Calculated properties

- orthorhombic LiMg3Zn (No. 63): r²SCAN average Li Bader charge 0.83 e, average Mg Bader charge 0.95 e, average Zn Bader charge -3.48 e
- trigonal LaInTeO6 (No. 163): r²SCAN average La Bader charge 2.31 e, average In Bader charge 1.99 e, average Te Bader charge 3.43 e, average O Bader charge -1.29 e
- Na3GaH6 (Cmc21): r²SCAN average Na Bader charge 0.85 e, average Ga Bader charge 1.07 e, average H Bader charge -0.60 e
- monoclinic Ca2Cu2HfS5 (No. 12): r²SCAN average Ca Bader charge 1.54 e, average Cu Bader charge 0.47 e, average Hf Bader charge 2.22 e, average S Bader charge -1.25 e
- hexagonal ScNi6Si6 (No. 191): r²SCAN average Sc Bader charge 1.51 e, average Ni Bader charge -0.40 e, average Si Bader charge 0.15 e
- monoclinic MgRhAu (No. 8): r²SCAN average Mg Bader charge 1.61 e, average Rh Bader charge -0.83 e, average Au Bader charge -0.78 e
- orthorhombic TaV3C2 (No. 74): r²SCAN average Ta Bader charge 1.04 e, average V Bader charge 1.04 e, average C Bader charge -2.08 e
- CeUCl6 (P-6): r2SCAN+U average Ce Bader charge 2.13 e, average U Bader charge 2.16 e, average Cl Bader charge -0.71 e
- orthorhombic Zr3Cu3Zn8 (No. 71): r²SCAN average Zr Bader charge 1.48 e, average Cu Bader charge -0.34 e, average Zn Bader charge -0.43 e
- monoclinic La6Pt3Te (No. 11): r²SCAN average La Bader charge 1.30 e, average Pt Bader charge -2.12 e, average Te Bader charge -1.42 e
- orthorhombic Sc6Co2Cu (No. 71): r²SCAN average Sc Bader charge 1.16 e, average Co Bader charge -2.32 e, average Cu Bader charge -2.33 e
- rhombohedral LaYPSe (No. 160): r2SCAN+rVV10 average La Bader charge 1.59 e, average Y Bader charge 1.81 e, average P Bader charge -1.94 e, average Se Bader charge -1.46 e